{"formula": "the reaction AlBr2I* → AlBr2* + I* on Al/Sc-terminated Al3Sc(111)", "xc": "r2SCAN+rVV10//rev-vdW-DF2", "remark": "this method puts whole depositions too far uphill", "reaction energy E_rxn, non-interacting separate adsorbates [eV]": -0.17}
{"formula": "reactant-complex minimum on the gas-phase potential energy surface for the oxidative addition Mo(CO)5 + SiH2Cl2 → MoH(SiHCl2)(CO)5", "case": "multiplicity = 1", "xc": "PW6B95-D3(BJ)//ωB97X-D3(BJ)", "remark": "not checked against measurements", "H(298 K) − ΣH(free reactants, 298 K) [kJ/mol]": -61.6}
{"formula": "Au–Tl pair (neutral atoms, isolated)", "case": "most stable electronic state found, E = 0 for the dissociated atoms", "xc": "scalar-relativistic MP2", "remark": "not checked against measurements", "interatomic potential at 0.45 Å [eV]": 8305.6, "interatomic potential at 0.9 Å [eV]": 622.9, "interatomic potential at 1 Å [eV]": 393.2, "interatomic potential at 1.1 Å [eV]": 253.3}
{"formula": "vacancy-compensated Ca-doped Pca2₁ ZrO2, Ca on 3.12% of cation sites and vacancies on 1.56% of O sites", "case": "(111)-oriented film at +2% biaxial strain, single Zr31CaO63 special quasirandom structure", "xc": "r2SCAN+rVV10", "remark": "not checked against measurements", "unit-cell edge length a [Å]": 5.317, "b-axis length [Å]": 5.107, "lattice constant c [Å]": 5.132}
{"formula": "Al(NMe2)3 adsorbed on amorphous HfO2 with 6.7 OH per nm²", "case": "coverage 0.84 per nm², reacted: AlC6H19N3 (with H from the surface, on Hf and O)", "xc": "HSE06-D3//r2SCAN+rVV10", "remark": "not checked against measurements; one small patch, and a learned potential made the glass; counts from the monomer, though the vapour can be largely dimers; other products may be lower", "energy of reactive adsorption from the gas phase, negative for exothermic adsorption [eV]": -2.99}
{"formula": "low-density amorphous InGaZnO4 (4.75 g/cm³)", "case": "O atom (bonded to 1 In, 1 Ga and 1 Zn; 3.00 Å from the defect) at an O vacancy holding two H (charge +2; as one H on metal and a hydroxyl; the missing O was bonded to 2 In and 1 Zn; nearest metals In at 2.0 Å, Zn at 2.5 Å, Zn at 2.8 Å, Zn at 3.7 Å and Ga at 4.0 Å)", "xc": "LAK on r2SCAN geometries", "remark": "such values missed their lab check; a learned potential made the glass; includes a lasting rearrangement of the glass", "¹⁷O quadrupolar coupling constant C_Q [MHz]": 4.89}
{"formula": "zincblende SiGe", "case": "B-vacancy pair (B_Ge–V_Si), an ordered alloy, charge 0, spin 1/2, about Cs symmetry, nucleus: B with 3 Si at 2.03 Å, part of the defect, 4.38 Å from the atom with the most spin", "xc": "hybrid DFT (HSE06)", "remark": "in a test radical the isotropic part was over 25% off the all-electron value", "A(¹¹B) principal value (smallest in magnitude) [MHz]": -0.32, "intermediate-magnitude principal value of the ¹¹B hyperfine tensor [MHz]": -0.58, "¹¹B hyperfine tensor eigenvalue of largest magnitude [MHz]": 1.01, "core polarisation term of the ¹¹B isotropic HFCC [MHz]": -0.17}
{"formula": "a shorted capacitor of wurtzite AlN (0001) between Al(111) electrodes", "case": "8 cation planes thick, fcc Al strained to fit the film, abrupt single-domain model", "xc": "PBEsol on r2SCAN+rVV10 geometries", "remark": "not checked against measurements; an electrode reconstructed", "normal component of the electric field within the film (negative if directed against the polarisation) [MV/cm]": 0.4}
{"formula": "[Cu(CH5N)(H2O)5]²⁺(aq)", "case": "octahedral, doublet, ligand bound by 1 amine N; ligand, in any protonation state: methylamine", "xc": "B3LYP-D4/C-PCM with no outer waters", "maximum harmonic vibrational wavenumber [cm⁻¹]": 3838}
{"formula": "amorphous WSi2 with one tungsten atom removed", "case": "site-averaged", "xc": "DFT (r2SCAN)", "remark": "not checked against measurements; a learned potential made the glass; sites were chosen for an easy hop of the host's atom", "E_f (vs. bulk W) [eV]": 1.35}
{"formula": "S adatom on H-terminated Si(111) (one H per top-layer Si atom)", "case": "coverage 0.87 per nm², reacted: SH (with H from the surface, on Si)", "xc": "ωB97M-V//r2SCAN+rVV10", "remark": "not checked against measurements; other products may be lower", "energy of reactive adsorption from the gas phase, negative for exothermic adsorption [eV]": -3.75}
{"formula": "non-crystalline Zr2Al2O7", "case": "reaction Zr-O + H2O → Zr-OH + H-O of one molecule with one Zr-O bond, breaking one 1.97 Å bond picked to give a low-energy product, where the target Zr has 6 bonds to O and the outgoing O has 3 to Zr, the breaking one meeting the others at 104° and 146°", "xc": "r2SCAN+rVV10", "remark": "a learned potential made the glass; other bonds change too; the molecule splits at another bond first; the attacked bond doesn't fully break", "zero-point contribution to the energy of reaction (referenced to the isolated molecule and pristine glass) [eV]": 0.16}